Simulation summary

Task: estimate the LAK on r2SCAN geometries result for an In atom (neighbours O at 2.12, 2.15, 2.16, 2.20, 2.25 and 2.49 Å; nearest metal Zn at 3.04 Å; 5.0 Å from the defect) at an O vacancy (charge +1; the missing O was bonded to 3 In; nearest metals In at 2.1 Å, In at 2.5 Å, In at 2.6 Å, In at 3.1 Å and In at 3.3 Å) in amorphous In-Zn-O with In:Zn = 5:1 (remark: not checked against measurements; a learned potential made the glass; it may ionize in a larger cell; the isotropic part lacks core polarization; this form is never the stable one in HSE06).
Answer: isotropic ¹¹⁵In hyperfine coupling 91.0 MHz, principal ¹¹⁵In hyperfine value (smallest in size) 90.0 MHz, principal ¹¹⁵In hyperfine value (middle in size) 90.0 MHz and principal ¹¹⁵In hyperfine value (largest in size) 93.0 MHz

Task: estimate the LAK on r2SCAN geometries result for an In atom (neighbours O at 2.10, 2.11, 2.12, 2.14 and 2.23 Å; nearest metal Ga at 3.05 Å; 2.47 Å from the defect) at interstitial H (charge 0; as H on metal; nearest metals Ga at 1.9 Å, In at 2.4 Å, In at 2.5 Å, In at 2.6 Å and Ga at 2.9 Å) in In-Ga-Zn oxide (amorphous, 3:2:1 metal atomic ratio) (remark: a learned potential made the glass; the isotropic part lacks core polarization; this form is never the stable one in HSE06).
Answer: isotropic ¹¹⁵In hyperfine coupling -123 MHz, principal ¹¹⁵In hyperfine value (smallest in size) -120 MHz, principal ¹¹⁵In hyperfine value (middle in size) -123 MHz and principal ¹¹⁵In hyperfine value (largest in size) -125 MHz